Task: estimate the r²SCAN result for the Cr₂C (100) surface (space group Pnnm).
Answer: surface energy 2.6 J/m²

Task: estimate the r²SCAN result for the ordered BeSe₀.₃₇₅S₀.₆₂₅ (310) surface (space group Cm).
Answer: surface energy 0.6 J/m²

Q: What does r²SCAN give for the (010) surface of MnFeB (space group Fmmm)?
A: The surface energy is 2.8 J/m².

Q: What does r2SCAN+rVV10 give for the Hf₂N₂Te (0001) surface (space group P3̄m1)?
A: The surface energy is 0.9 J/m².

Task: estimate the r²SCAN result for the Y₃Ni₂RhSb₃ (121) surface (space group Pnma) (NSP calculation).
Answer: surface energy 1.2 J/m²

Task: estimate the r²SCAN result for the SrRu₂O₄ (101) surface (space group P2₁/m).
Answer: surface energy 0.9 J/m²

Task: estimate the r²SCAN result for the ordered Ta₀.₅Nb₀.₅N (101̄0) surface (space group P6₃mc).
Answer: surface energy 2.6 J/m²

Q: What does r²SCAN give for the NaSc₆Hf₇N₁₄ (21̄1̄3) surface (space group R3̄)?
A: The surface energy is 1.8 J/m².

Task: estimate the r²SCAN result for the (110) surface of NaCa12Sn4SbTe18 (space group P4mm).
Answer: surface energy 0.3 J/m²

Task: estimate the r2SCAN+rVV10 result for the ordered RhIn₀.₅Ga₀.₅ (221) surface (space group Fm3̄m).
Answer: surface energy 1.7 J/m²

Q: What does r2SCAN+rVV10 give for the InGa₂S₄ (010) surface (space group Imm2)?
A: The surface energy is 0.5 J/m².

Q: What does r2SCAN+rVV10 give for the (20-1) surface of In3AsTe3 (space group Cm)?
A: The surface energy is 0.5 J/m².

Q: What does r²SCAN give for the (120) surface of Ni4GeAs (space group Pmn21) (no spin)?
A: The surface energy is 1.1 J/m².

Task: estimate the r2SCAN+D4 result for the Y₂Cu₂O₂(OH)SeS (0001) surface (space group R3m).
Answer: surface energy 0.2 J/m²

Q: What does r²SCAN give for the FeNi₂₄Ga₄Si₃ (100) surface (space group Pm3̄m)?
A: The surface energy is 2.3 J/m².

Task: estimate the r²SCAN result for the Sc₃Zr₂Ni₅Sn₅ (051) surface (space group Imm2) (NSP calculation).
Answer: surface energy 1.6 J/m²

Q: What does r²SCAN give for the (311) surface of HfSnO4 (space group Pmmm)?
A: The surface energy is 1.7 J/m².

Task: estimate the r²SCAN result for the Co₃Be₂Al (112̄0) surface (space group P3̄m1) (NSP calculation).
Answer: surface energy 2.8 J/m²

Task: estimate the r2SCAN+rVV10 result for the (310) surface of Lu5Ag2Sb (space group I4/mcm).
Answer: surface energy 1.4 J/m²

Q: What does r²SCAN give for the Na₃Li₄SrAg₂Mg₂Te₈ (201) surface (space group C2)?
A: The surface energy is 0.3 J/m².

Q: What does r²SCAN give for the (0001) surface of LiSc3Sb2Te2 (space group R-3m)?
A: The surface energy is 0.3 J/m².

Q: What does r²SCAN give for the Mn₂WSi (331) surface (space group Fm3̄m) (NSP calculation)?
A: The surface energy is 3.4 J/m².

Task: estimate the r²SCAN result for the LiB₆C (010) surface (space group Amm2).
Answer: surface energy 2.3 J/m²

Task: estimate the r2SCAN+rVV10 result for the ordered Hg₀.₅Cd₀.₅Se₀.₅S₀.₅ (112̄0) surface (space group R3m).
Answer: surface energy 0.4 J/m²

Task: estimate the r²SCAN result for the CuInSeS (101) surface (space group I2₁2₁2₁).
Answer: surface energy 0.5 J/m²

Task: estimate the r²SCAN result for the Mn₃Fe₃SiBP (112̄1) surface (space group P6̄).
Answer: surface energy 2.0 J/m²

Q: What does r2SCAN+rVV10 give for the (110) surface of InGaAs2 (space group F-43m)?
A: The surface energy is 0.7 J/m².

Task: estimate the r2SCAN+rVV10 result for the ordered Hg₀.₅Cd₀.₅Te₀.₂₅Se₀.₇₅ (100) surface (space group C2).
Answer: surface energy 0.4 J/m²

Q: What does r²SCAN give for the PrAlO₃ (112) surface (space group I4/mcm)?
A: The surface energy is 1.8 J/m².

Task: estimate the r²SCAN result for the Fe₂CoPt (103) surface (space group P4/mmm).
Answer: surface energy 2.2 J/m²

Q: What does r²SCAN give for the (40-1) surface of Zn12As7Te2 (space group C2/m)?
A: The surface energy is 0.4 J/m².

Task: estimate the r2SCAN+rVV10 result for the In₂Sn₇Te₁₀ (102) surface (space group P4/mmm).
Answer: surface energy 0.4 J/m²